First-principles data

| Compound | Space group | Method | Result |
|---|---|---|---|
| CsMn2SnBr8 | P-3 | r2SCAN+U+rVV10 | d_NN(Mn–Br) 2.43 angstrom; d_NN(Sn–Br) 2.78 angstrom; d_NN(Cs–Br) 3.92 angstrom |
| Mg2PdIn2 | I41/amd | r2SCAN | unscreened Drude plasma frequency ħω_p 6.93 eV; minimum Drude plasma frequency over polarization directions 6.72 eV; lowest plasmon energy ħω_pl 10.84 eV; LSPR quality factor −ε′/ε″ (λ = 633 nm) 1.2; solar energy absorption of an opaque layer 21 %; T_lum (film thickness 10 nm) 25 % |
| LaIr2Sb2 | P4/nmm | r2SCAN | E_f -0.75 eV per atom |
| K2TcF6 | P-3m1 | r2SCAN | V_zz(K) -0.47 ×10²¹ V/m²; η of the EFG at K 0.00; absolute value of eQV_zz/h at the potassium nucleus 0.691 MHz; frequency of the uppermost K NQR line 0.345 MHz; V_zz(Tc) 2.28 ×10²¹ V/m²; η of the EFG at Tc 0.00 |
| Pd3Bi2 | Ibam | r2SCAN | volume-specific absorption cross-section σ_abs/V of a small sphere in H₂O (400–700 nm) 16 μm²/μm³; volume-specific absorption cross-section σ_abs/V of a small sphere in H₂O (700–1350 nm) 4.3 μm²/μm³ |
| C14H7N4O12Rb | P-1 | r2SCAN+rVV10 | mean atomic volume 11.1 Å3/atom |
| Al4Sb2O9 | Pbam | r2SCAN | average Bader charge of Al 2.58 e; average Bader charge of Sb 1.99 e; average Bader charge of O -1.59 e |
| Sc2MgCo9 | R-3m | r2SCAN | magnetisation μ_0M 0.99 T; DOS spin polarization at E_F -60 % |
| NaErWMoO8 | I-4 | r2SCAN | energy separation ΔE to the next valence band 0.00 eV |
| C9H9Cl2N3O3S | P-1 | r2SCAN+rVV10 | N 2p PDOS per atom integrated over occupied states 3.5; centroid of the occupied N 2p PDOS (E_VBM = 0) -5.80 eV; S 3p PDOS per atom integrated over occupied states 1.4; centroid of the occupied S 3p PDOS (E_VBM = 0) -5.96 eV; Cl 3p PDOS per atom integrated over occupied states 5.0; centroid of the occupied Cl 3p PDOS (E_VBM = 0) -2.97 eV |
| SnN2Se2 | C2/m | r2SCAN+rVV10 shifted to the HSE06 gap | calculated absorption onset energy minus bandgap 0.59 eV; direct optical absorption onset E_onset at 10 μm⁻¹ 3.11 eV; α_direct at λ = 589 nm 1.3 per μm; η_max of an ideal 0.5 μm thick solar cell (direct transitions only) 14.6 % |
| Fr2Pd3NpS6 | Fmmm | r2SCAN+rVV10 | d_NN(Pd–S) 2.35 angstrom; d_NN(Np–S) 2.71 angstrom; d_NN(Fr–S) 3.43 angstrom |
| Ca2VF8 | C2/m | r2SCAN+U | single-crystal elastic constant C44 26.3 GPa; single-crystal elastic constant C55 55.4 GPa; single-crystal elastic constant C66 13.8 GPa; single-crystal elastic constant C15 -4.3 GPa; single-crystal elastic constant C25 14.2 GPa; single-crystal elastic constant C35 2.8 GPa |
| Rb2UPu2Se6 | C2/m | r2SCAN+rVV10 shifted to the HSE06 gap | calculated absorption onset energy minus bandgap 0.04 eV; direct optical absorption onset E_onset at 10 μm⁻¹ 2.11 eV; α_direct at λ = 589 nm 9.8 per μm; η_max of an ideal 0.5 μm thick solar cell (direct transitions only) 25.3 % |
| Sc2ZnAl9 | P4/mmm | r2SCAN | density of states at the Fermi energy 0.42 per eV per atom |
| Ti4Fe5Zn | P4/mmm | r2SCAN | plasma energy 4.33 eV; rms Fermi velocity ⟨v_F²⟩^(1/2) 4.42 ×10⁵ m/s; ρλ 13.4 ×10⁻¹⁶ Ω m²; spin polarisation of the current 72 % |
| SbOF3 | Imma | r2SCAN+rVV10 | E_f -2.08 eV per atom |
| KCoNp2S4 | Cmcm | r2SCAN shifted to the HSE06 gap | calculated absorption onset energy minus bandgap 0.10 eV; direct optical absorption onset E_onset at 10 μm⁻¹ 1.48 eV; α_direct at λ = 589 nm 23 per μm; η_max of an ideal 0.5 μm thick solar cell (direct transitions only) 30.2 % |
| gehlenite (Ca2Al2SiO7) | - | r2SCAN shifted to the HSE06 gap | direct optical absorption onset E_onset at 1 μm⁻¹ 6.36 eV; calculated absorption onset energy minus bandgap 0.27 eV; direct optical absorption onset E_onset at 10 μm⁻¹ 7.37 eV; α_direct at λ = 589 nm 0.00 per μm; η_max of an ideal 0.5 μm thick solar cell (direct transitions only) 0.0 % |
| Sr5Ca2Sn3N2 | Cmmm | r2SCAN | plasma energy 1.58 eV; rms Fermi velocity ⟨v_F²⟩^(1/2) 4.27 ×10⁵ m/s; ρλ 91.3 ×10⁻¹⁶ Ω m²; smallest principal plasma frequency 0.65 eV; plasma frequency along the direction where it is highest 2.00 eV; best-axis ρλ 58.6 ×10⁻¹⁶ Ω m² |
| MoCrFe4 | F-43m | r2SCAN | μ_Mo -0.92 μB; μ_Cr 2.90 μB; μ_Fe 2.59 μB |
| K4PbO4 | P-1 | r2SCAN shifted to the HSE06 gap | direct optical absorption onset E_onset at 1 μm⁻¹ 3.26 eV; calculated absorption onset energy minus bandgap 0.03 eV; direct optical absorption onset E_onset at 10 μm⁻¹ 3.60 eV; α_direct at λ = 589 nm 0.00 per μm; η_max of an ideal 0.5 μm thick solar cell (direct transitions only) 2.5 % |
| C13H16N2O4 | P-1 | r2SCAN+rVV10 | d_NN(H–O) 0.98 angstrom; d_NN(C–H) 1.08 angstrom; d_NN(C–O) 1.23 angstrom; d_NN(C–N) 1.33 angstrom; shortest C–C bond length 1.38 angstrom |
| Sr2LaNbN4 | Pmn21 | r2SCAN | mean Bader atomic volume of strontium 19.3 Å³; mean Bader atomic volume of lanthanum 22.9 Å³; mean Bader atomic volume of niobium 12.9 Å³; mean Bader atomic volume of nitrogen 20.4 Å³ |